{"formula": "Ga3Zn", "sg": "No. 187", "case": "lattice fixed to that of ZnAl3", "xc": "SCAN", "density of states N(E) averaged over approximately EF ± 0.2 eV [states/eV per atom]": 0.312, "average Fermi velocity [10⁵ m/s]": 13.27}
{"formula": "Al4Ni3Fe", "sg": "No. 123", "case": "+2.4% biaxial strain parallel to (100), zero out-of-plane strain", "xc": "HSE", "density of states N(E) averaged over approximately EF ± 0.2 eV [states/eV per atom]": 0.263, "strain energy per atom [meV atom⁻¹]": 16.15, "mean in-plane normal stress in the tension-positive convention [GPa]": 8.642}
{"formula": "AuPtRuV", "sg": "No. 47", "case": "+3% biaxial strain parallel to (100), zero out-of-plane strain", "xc": "SOGGA", "density of states N(E) averaged over approximately EF ± 0.2 eV [states/eV per atom]": 1.010, "average Fermi velocity [10⁵ m/s]": 2.642, "spin polarisation near the Fermi level [%]": 51.23, "largest on-site spin moment [μB]": 0.914, "strain energy per atom [meV atom⁻¹]": 41.48, "mean in-plane normal stress in the tension-positive convention [GPa]": 14.56}
{"formula": "Mo5La", "sg": "No. 123", "xc": "BEEF-vdW", "density of states N(E) averaged over approximately EF ± 0.2 eV [states/eV per atom]": 1.083}
{"formula": "Al5Ir4Ti", "sg": "No. 123", "xc": "GGA-PBEsol", "density of states N(E) averaged over approximately EF ± 0.2 eV [states/eV per atom]": 0.295, "polycrystalline shear modulus in the Voigt-Reuss-Hill approximation [GPa]": 106.5, "Young's modulus (Voigt–Reuss–Hill average) [GPa]": 270.9, "c11 [GPa]": 368.3, "c12 [GPa]": 112.2, "c13 [GPa]": 155.5}
{"formula": "NbTaAsP", "sg": "No. 25", "case": "ε_biax = -1% in the (001) plane", "xc": "SCAN", "density of states N(E) averaged over approximately EF ± 0.2 eV [states/eV per atom]": 0.107}
{"formula": "HfRu3B", "sg": "Pm-3m", "xc": "HISS+SOC", "density of states N(E) averaged over approximately EF ± 0.2 eV [states/eV per atom]": 0.221}
{"formula": "NiFe2W", "sg": "No. 123", "case": "5 GPa", "xc": "GGA-PBEsol", "remark": "doubtful: two programs disagree under PBEsol", "density of states N(E) averaged over approximately EF ± 0.2 eV [states/eV per atom]": 0.881}